First-principles data

Task: estimate the DFT-r2SCAN result for P substituting for O (5-fold site) in Ca2ZrO4 in Pbam (1 in 16).
Answer: cell spin magnetic moment 1 μ_B and largest atomic spin magnetic moment 0.507 μ_B

Q: What does DFT-HSE06 give for a (10-10)-cut slab of Y3PSe2 (approximately 14 Å thick, {211} in cubic notation, with scandium replacing the outermost yttrium)?
A: The computed bandgap energy is 0.0 eV.

Q: What does DFT-PBEsol give for Pd25Ge9 in P-3?
A: The enthalpy of formation is -0.5 eV per atom.

Task: estimate the vdW-DF2 result for Ta substituting for Mo (site 3 of 3) in Mo3Rh5 in Amm2 (1 in 12).
Answer: density of states N(E) averaged over approximately EF ± 0.4 eV 0.833 states/eV per atom

Q: What does DFT-r2SCAN give for a (110) slab of tetragonal germanium monophosphide in I4mm, no. 107 (film thickness 5.0 Å) (remark: doubtful)?
A: The density of states N(E) averaged over approximately EF ± 0.2 eV is 0.451 states/eV per atom.

Q: What does PET-OMat-S (machine-learned potential) give for monoclinic Ni3Ca2O8 in C2/m, no. 12?
A: The mean atomic volume is 11 A^3/atom.

As measured, undoped CeO2 (Fm-3m) has a band gap of 3.15 eV.
Q: What does PBEsol+SOC give for the Vac_{Ce}⁰ defect in ceria (cerium(IV) oxide) (48-atom supercell)?
A: The computed widest gap in the density of states around EF is 1.519 eV and the computed E_LUMO − E_HOMO is 0.000 eV.

Q: What does r2SCAN+SOC give for the Pt_{i}⁰ defect in tetragonal PtIrZr4 in P4/mcc, no. 124 (24-atom cell, μi = μi(pure element)) (remark: doubtful: it includes the strain energy of another functional's geometry)?
A: The ΔEf is 0.4 eV.

Task: estimate the DFT-r2SCAN result for a neutral P-on-N antisite (next to 3 Al and 1 Ga) in GaAl6N3P4 in R3m (42-atom cell).
Answer: mean outward relaxation of the nearest neighbours around the defect 0.293 Å and greatest distance moved by any host atom 0.333 Å

Task: estimate the DFT-r2SCAN result for the Vac_{Fe}⁰ defect in cubic perovskite strontium ferrate(IV) in Pm-3m, no. 221 (35-atom supercell).
Answer: density of states N(E) averaged over approximately EF ± 0.4 eV 0.199 states/eV per atom, spin polarization around the Fermi energy -15.33 %, cell spin magnetic moment 20.47 μ_B and largest atomic spin magnetic moment 2.697 μ_B

Task: estimate the DFT-r2SCAN result for Pb substituting for Sn (next to 3 Ge and 1 Si) in SnGe4Si in Pm (1 in 4).
Answer: substitutional energy 0.6 eV

Task: estimate the DFT-r2SCAN result for cubic In2Ge in Fm-3m, no. 225.
Answer: computed bandgap energy 0.0 eV

Task: estimate the DFT-PBEsol result for the Va_{W}⁰ defect in tetragonal VW2Ta2C5 in I4/mmm, no. 139 (50-atom supercell).
Answer: density of states N(E) averaged over approximately EF ± 0.4 eV 0.419 states/eV per atom, spin polarization around the Fermi energy 1.37 %, cell spin magnetic moment 0.406 μ_B and largest atomic spin magnetic moment 0.260 μ_B

Q: What does r2SCAN+SOC give for a neutral Nb vacancy (site 3 of 3) in Nb3MoS7Se in R3m (36-atom cell, from the pure elements) (remark: doubtful: it includes the strain energy of another functional's geometry)?
A: The ΔEf is 6.0 eV.

Q: What does HISS give for IrCo4Al5 in Cmmm?
A: The density of states N(E) averaged over approximately EF ± 0.2 eV is 0.206 states/eV per atom.

In experiments on undoped HgS (α (trigonal)), the band gap is 2.0 eV.
Q: What does DFT-r2SCAN give for the Vac_{Hg}⁰ defect in tetragonal mercury(II) sulfide in P4_2/mnm, no. 136 (32-atom supercell)?
A: The computed widest gap in the density of states around EF is 0.311 eV and the computed E_LUMO − E_HOMO is 0.000 eV.

Task: estimate the DFT-PBEsol result for a neutral Se interstitial in FeCo2NiSe6 in R3 (30-atom cell).
Answer: density of states N(E) averaged over approximately EF ± 0.4 eV 0.677 states/eV per atom

Task: estimate the DFT-PBEsol result for a (110) slab of monoclinic Ag3BaSb2 in C2/m, no. 12 (film thickness 13.2 Å).
Answer: work function 3.5 eV

Q: What does DFT-r2SCAN give for the Vac_{Gd}⁰ defect in hexagonal gadolinium(III) hydride in P-3c1, no. 165 (24-atom supercell) (remark: doubtful)?
A: The spin polarization around the Fermi energy is 21.31 %.

Task: estimate the DFT-r2SCAN result for Ir4AgRh2 in Amm2.
Answer: enthalpy of formation 0.2 eV per atom

Task: estimate the DFT-r2SCAN result for a neutral P vacancy (site 1 of 3) in In6P5As in Pmm2 (24-atom cell, from the pure elements).
Answer: ΔEf 2.9 eV

Q: What does DFT-r2SCAN give for a (100) slab of α-vanadia in Pmmn, no. 59 (film thickness 3.5 Å)?
A: The E_surf is 0.5 J/m².

Task: estimate the DFT (LDA) result for a sheet of ZrSeTe in P63mc (3 layers).
Answer: density of states N(E) averaged over approximately EF ± 0.2 eV 0.240 states/eV per atom

Task: estimate the optB88-vdW result for a neutral Te vacancy in La5InTe4 in I4/m (30-atom cell, from the pure elements).
Answer: ΔEf 4.2 eV